DFT results

When an O atom (bonded to 2 In and 2 Zn; 3.83 Å from the defect) at an O vacancy holding one H (charge +1; as H on metal; the missing O was bonded to 1 In, 1 Ga and 2 Zn; nearest metals Zn at 1.6 Å, In at 2.2 Å, Zn at 2.6 Å, Ga at 3.1 Å and In at 3.4 Å) in amorphous InGaZnO4 (cooled at 270 K/ps) is calculated with HSE06 on r²SCAN geometries (remark: such values missed their lab check; a learned potential made the glass; includes a lasting rearrangement of the glass; the sign means little, as η is near 1), the ¹⁷O quadrupolar coupling constant C_Q is -3.02 MHz.